First-principles data

cubic SrF2 (Fm-3m), -2.4% biaxial strain in the (001) plane
functional: PET-OMat-S (machine-learned potential)
strain energy per atom: 7.911 meV/atom
mean in-plane normal stress in the tension-positive convention: -3.226 GPa

Be2C (Fm-3m), -0.8% uniaxial strain along [111]
functional: rSCAN
strain energy per atom: 0.661 meV/atom
axial stress under uniaxial loading (tensile positive): -3.957 GPa

rutile germanium dioxide (P4_2/mnm), -3.6% (001) biaxial strain
functional: SCAN
strain energy per atom: 37.49 meV/atom
mean in-plane normal stress in the tension-positive convention: -18.14 GPa

Zr2Ag (I4/mmm), -0.75% biaxial strain in the (001) plane
functional: PET-OMat-S (machine-learned potential)
strain energy per atom: 0.579 meV/atom
mean in-plane normal stress in the tension-positive convention: -0.558 GPa

molybdenum (Mo), [001]–[110] shear strain: +1.5%
functional: PBE
remark: doubtful
strain energy per atom: 1.203 meV/atom

trigonal SiGe (P-3m1), +3% (0001) biaxial strain
functional: PET-OMat-S (machine-learned potential)
strain energy per atom: 21.00 meV/atom
mean in-plane normal stress in the tension-positive convention: 4.790 GPa

cubic diamond (carbon), +0.8% uniaxial deformation along [001]
functional: PBE
strain energy per atom: 1.169 meV/atom
axial stress under uniaxial loading (tensile positive): 8.190 GPa

antifluorite lithium sulfide (Fm-3m), -3% uniaxial deformation along [111]
functional: PBE
strain energy per atom: 3.585 meV/atom
axial stress under uniaxial loading (tensile positive): -2.494 GPa

hexagonal sodium phosphide, -1% (0001) biaxial strain
functional: PBEsol
strain energy per atom: 1.702 meV/atom
mean in-plane normal stress in the tension-positive convention: -0.767 GPa

MgZnO2 (P-4m2), -0.8% biaxial strain in the (100) plane
functional: PET-OMat-S+D3(BJ) (machine-learned potential)
strain energy per atom: 1.010 meV/atom
mean in-plane normal stress in the tension-positive convention: -1.692 GPa

3C-silicon carbide, ε_biax = -3.6% in the (001) plane, all other strains zero
functional: PET-OMAD-S (machine-learned potential)
strain energy per atom: 45.53 meV/atom
mean in-plane normal stress in the tension-positive convention: -21.04 GPa

trigonal AlScYN3 (P3m1), -3% (0001) biaxial strain
functional: r2SCAN
strain energy per atom: 33.12 meV/atom
mean in-plane normal stress in the tension-positive convention: -15.88 GPa

antifluorite Rb2S (Fm-3m), +2.25% uniaxial strain along [001]
functional: r2SCAN
strain energy per atom: 1.422 meV/atom
axial stress under uniaxial loading (tensile positive): 0.542 GPa

trigonal AlBN2 (P3m1), ε_biax = +2.4% in the (10-10) plane, all other strains zero
functional: PBE
strain energy per atom: 17.30 meV/atom
mean in-plane normal stress in the tension-positive convention: 13.37 GPa

trigonal AlInScN3 (P3m1), +2% uniaxial deformation along [0001]
functional: LDA
strain energy per atom: 5.193 meV/atom
axial stress under uniaxial loading (tensile positive): 8.336 GPa

trigonal Mg2CaAs2 (P-3m1), ε_biax = +1.5% in the (0001) plane, all other strains zero
functional: PBEsol
strain energy per atom: 4.342 meV/atom
mean in-plane normal stress in the tension-positive convention: 1.999 GPa

cubic boron arsenide, +3.6% uniaxial deformation along [111]
functional: PET-MAD-S 1.6 (machine-learned potential)
strain energy per atom: 16.09 meV/atom
axial stress under uniaxial loading (tensile positive): 10.22 GPa

rocksalt strontium oxide (Fm-3m), ε_biax = -3% in the (001) plane, all other strains zero
functional: PET-OMat-S (machine-learned potential)
strain energy per atom: 22.96 meV/atom
mean in-plane normal stress in the tension-positive convention: -7.625 GPa

hexagonal AuLaGe (P6_3mc), ε_biax = +1.5% in the (0001) plane, all other strains zero
functional: PBEsol
strain energy per atom: 7.471 meV/atom
mean in-plane normal stress in the tension-positive convention: 3.420 GPa

trigonal GaIn2N3 (P-3m1), +3% (0001) biaxial strain
functional: r2SCAN
strain energy per atom: 26.75 meV/atom
mean in-plane normal stress in the tension-positive convention: 11.95 GPa

tetragonal ZnSr2N2 (I4/mmm), +1.5% (001) biaxial strain
functional: PET-MAD-S 1.6 (machine-learned potential)
strain energy per atom: 3.606 meV/atom
mean in-plane normal stress in the tension-positive convention: 1.969 GPa

rocksalt lead selenide, +4.5% uniaxial deformation along [001]
functional: GFN1-xTB (tight binding)
strain energy per atom: 40.44 meV/atom
axial stress under uniaxial loading (tensile positive): 10.13 GPa

KTaO3 (Pm-3m), -2% biaxial strain in the (001) plane
functional: PBEsol
strain energy per atom: 17.78 meV/atom
mean in-plane normal stress in the tension-positive convention: -11.41 GPa

CdCl2-type cadmium bromide, +1.5% uniaxial deformation along [11-20]
functional: PET-OMat-S+D3(BJ) (machine-learned potential)
strain energy per atom: 0.750 meV/atom
axial stress under uniaxial loading (tensile positive): 0.533 GPa

trigonal Zn2CaSb2 (P-3m1), -2% (0001) biaxial strain
functional: r2SCAN
strain energy per atom: 8.006 meV/atom
mean in-plane normal stress in the tension-positive convention: -2.606 GPa

indium nitride (InN), +3% (0001) biaxial strain
functional: GFN1-xTB (tight binding)
strain energy per atom: 12.46 meV/atom
mean in-plane normal stress in the tension-positive convention: 3.699 GPa

rhombohedral GeSiC2 (R3m), +1% (0001) biaxial strain
functional: PET-OMAD-S+D3(BJ) (machine-learned potential)
strain energy per atom: 3.721 meV/atom
mean in-plane normal stress in the tension-positive convention: 5.107 GPa

AlBP2 (R3m), -1.5% biaxial strain in the (11-20) plane, other dimensions held
functional: PBE
strain energy per atom: 6.505 meV/atom
mean in-plane normal stress in the tension-positive convention: -4.394 GPa

calcium carbide-I, under uniaxial strain of +1.5% in the [110] direction, other dimensions fixed
functional: r2SCAN
strain energy per atom: 1.089 meV/atom
axial stress under uniaxial loading (tensile positive): 1.558 GPa

zinc-blende GaAs (F-43m), +3% uniaxial strain along [001]
functional: GFN1-xTB (tight binding)
strain energy per atom: 3.781 meV/atom
axial stress under uniaxial loading (tensile positive): 1.746 GPa

calcium oxide (CaO), -1.5% uniaxial deformation along [001]
functional: PET-MAD-S 1.6+D3(BJ) (machine-learned potential)
strain energy per atom: 2.166 meV/atom
axial stress under uniaxial loading (tensile positive): -3.484 GPa

aluminum arsenide (AlAs), -0.75% (001) biaxial strain
functional: MACE-MPA-0 (machine-learned potential)
strain energy per atom: 0.814 meV/atom
mean in-plane normal stress in the tension-positive convention: -0.745 GPa